SevenNet-0 (machine-learned potential) run on AlInSe3 in P6_3/mmc, No. 194 finished: cell volume per atom = 25 Å³ per atom